First-principles data

Task: estimate the HSE06 result for a neutral calcium-site vacancy (V_Ca) in CaAu2Si2 (#139) (relative to the pure elements, supercell of 25 atoms) (remark: doubtful: it includes the strain energy of another functional's geometry).
Answer: energy of formation 3.68 eV

Q: What does PBEsol+D3(BJ) give for a neutral Ga vacancy (site 1 of 6) in Ga6N4PAs (P3m1) (36-atom cell, from the pure elements) (remark: doubtful: it includes the strain energy of another functional's geometry)?
A: The energy of formation is 5.61 eV.

Task: estimate the GGA-PBEsol result for Sr3Zn2Sn2 (#71).
Answer: Debye characteristic temperature from elastic data 233.3 K

Q: What does r²SCAN give for ordered Ta0.75Nb0.25Ni (#107)?
A: The mean atomic volume is 14.3 Å³/atom.

Q: What does PBEsol+DMFT give for YCoC (#131)?
A: The largest long-lived d-shell local moment in the paramagnetic state is 0.720 Bohr magnetons and the instantaneous d-shell moment (maximum over sites) is 1.555 Bohr magnetons.

Q: What does EAM (force field) give for WMo2Co2 (I4mm)?
A: The Hill-averaged shear modulus GH is 89.98 GPa, the Young's modulus E in the Hill approximation is 236.2 GPa, the second-order elastic constant C11 is 328.8 GPa, the second-order elastic constant C12 is 167.5 GPa, the second-order elastic constant C13 is 158.4 GPa and the second-order elastic constant C33 is 271.8 GPa.

Task: estimate the r²SCAN result for a neutral phosphorus-site vacancy (V_P) (next to 4 Ga) in ordered Ga0.75Al0.25P0.5As0.5 (#38) (32-site supercell).
Answer: mean outward relaxation of the nearest neighbours around the defect -0.122 Å and maximum displacement of a host atom from its unrelaxed position 0.765 Å

Q: What does BEEF-vdW give for a neutral interstitial nitrogen atom (N_i) in TaPt4 (#12) (30-site supercell)?
A: The density of states within about 0.4 eV of the Fermi energy is 0.831 states/eV per atom.

Q: What does r²SCAN give for the In2AlAs3(10-10) surface (#164) (thickness t = 13.6 Å) (remark: doubtful: it includes the strain energy of another functional's geometry)?
A: The γ_surf is 0.51 J/m2.

Task: estimate the r2SCAN+D3(BJ) result for a fluorine atom occupying an oxygen lattice site (F_O) (site 2 of 10) in ordered Ta0.5Nb1.5O5 (#1) (1 in every 20 substituted).
Answer: ΔE_sub -0.71 eV

Task: estimate the GGA-PBEsol result for a neutral Zr vacancy in Zr4IrGa (I422) (24-atom cell).
Answer: density of states within about 0.4 eV of the Fermi energy 1.082 states/eV per atom

Task: estimate the r2SCAN+D3(BJ) result for GeTeSe (P21/c).
Answer: electron band mass 0.67 mₑ

Q: What does DSH give for N substituting for O in Cu2CdO4 (I41/a) (1 in 16)?
A: The total spin magnetic moment of the cell is 1 Bohr magnetons.

Task: estimate the GGA-PBEsol result for a cobalt atom occupying a manganese lattice site (Co_Mn) in MnB (manganese monoboride) (#63) (1 in every 12 substituted).
Answer: density of states within about 0.4 eV of the Fermi energy 0.676 states/eV per atom, electron spin polarization in an energy window around EF 16.61 %, total spin magnetic moment of the cell 17.83 Bohr magnetons and maximum atom-resolved spin moment 1.721 Bohr magnetons

Q: What does LDA give for ZrCuSiP (#129) (remark: doubtful)?
A: The density of states within about 0.4 eV of the Fermi energy is 0.178 states/eV per atom.

Task: estimate the optB88-vdW result for a silicon atom occupying a gallium lattice site (Si_Ga) (next to 4 Sb) in ordered In0.5Ga0.5P0.25Sb0.75 (#38) (1 in every 8 substituted) (remark: doubtful: it includes the strain energy of another functional's geometry).
Answer: ΔE_sub 0.78 eV

Task: estimate the r2SCANh result for an antimony atom occupying a sulfur lattice site (Sb_S) (site 7 of 8) in TiSn3S8 (#156) (1 in every 24 substituted) (remark: doubtful: a missing or small moment may come from starting with too little spin, or none).
Answer: total spin magnetic moment of the cell 0.000 Bohr magnetons and maximum atom-resolved spin moment 0.000 Bohr magnetons

Task: estimate the GGA-PBEsol result for the CoPt2Ni(11-20) surface (#166) (thickness t = 6.7 Å).
Answer: total magnetic moment per atom 0.86 μB/atom

Task: estimate the GGA-PBEsol result for Y3AuAl3Ge2 (#157).
Answer: density of states within about 0.4 eV of the Fermi energy 0.450 states/eV per atom

Q: What does PET-OMat-S (machine-learned potential) give for AlGa3S4Se2 (Cm)?
A: The Hill-averaged shear modulus GH is 18.55 GPa, the Young's modulus E in the Hill approximation is 44.97 GPa, the highest Γ-point phonon frequency of the simulation cell is 441.1 cm-1, the E_mix (ref. Ga2S2Se and Al2S2Se, both I41md) is 0.952 meV per atom, the Poisson's ratio from the Hill-averaged bulk and shear moduli is 0.212 and the polycrystalline longitudinal sound velocity is 3.880 km s⁻¹.

Q: What does HISS give for ScRuIn (I4mm)?
A: The calculated bandgap is 0.95 eV.

Q: What does EAM (force field) give for FePt4Pd (#123)?
A: The Hill-averaged shear modulus GH is 64.79 GPa, the Young's modulus E in the Hill approximation is 178.9 GPa, the second-order elastic constant C11 is 376.8 GPa, the second-order elastic constant C12 is 197.3 GPa, the second-order elastic constant C13 is 221.9 GPa and the second-order elastic constant C33 is 260.0 GPa.

Q: What does SOGGA11 give for a magnesium atom occupying a molybdenum lattice site (Mg_Mo) in ZnMoO4 (zinc molybdate) (#13) (1 in every 4 substituted)?
A: The total spin magnetic moment of the cell is 4 Bohr magnetons and the maximum atom-resolved spin moment is 0.701 Bohr magnetons.

Task: estimate the GGA-PBEsol result for Co3Al (#187).
Answer: mean atomic volume 11.1 Å³/atom

Q: What does r2SCAN+SOC give for TiPd2 (#139)?
A: The density of states within about 0.4 eV of the Fermi energy is 0.595 states/eV per atom.

Task: estimate the r²SCAN result for the (10-11) surface of Ni3Si4 (R-3m) (9.3 Å film).
Answer: γ_surf 1.54 J/m2

Task: estimate the r²SCAN result for In3Ga4P7 (#160).
Answer: formation energy per atom -0.42 eV per atom

Q: What does HSE06 give for the Sr2CdTeO6(010) surface (#12) (thickness t = 5.7 Å)?
A: The γ_surf is 1.03 J/m2.

Task: estimate the r2SCAN+D3(BJ) result for a neutral tin-site vacancy (V_Sn) (site 1 of 2) in ordered Sn0.75Si0.25O2 (#71) (relative to the pure elements, supercell of 36 atoms).
Answer: energy of formation 12.32 eV

Q: What does TM give for a titanium atom occupying a molybdenum lattice site (Ti_Mo) (site 3 of 4) in W2Mo7Pt3 (#6) (1 in every 14 substituted) (remark: doubtful: it includes the strain energy of another functional's geometry)?
A: The ΔE_sub is -0.52 eV.

Q: What does r2SCAN+SOC give for a neutral hafnium-site vacancy (V_Hf) (site 3 of 3) in Hf3Ti2C2N3 (#44) (relative to the pure elements, supercell of 50 atoms) (remark: doubtful: it includes the strain energy of another functional's geometry)?
A: The energy of formation is 4.09 eV.

Task: estimate the optPBE-vdW result for an indium atom occupying a titanium lattice site (In_Ti) in TiSe2 (titanium diselenide) (#12) (1 in every 12 substituted) (remark: doubtful: it includes the strain energy of another functional's geometry).
Answer: ΔE_sub 3.02 eV